Simulation summary

| Compound | System | Method | Remark | Shortest H–Al bond length between adsorbate and surface [Å] | d_max(Al-C) within the adsorbate [Å] | d(Al–H) in the adsorbate [Å] |
|---|---|---|---|---|---|---|
| AlH(CH₃)₂ adsorbed on the Al-terminated Al₃Ta(110) surface pre-covered by 5.7 I nm⁻² | in-plane cell area 1.4 nm² | rev-vdW-DF2 | an adsorbed state may be short-lived | 1.73 | 1.96 | 1.73 |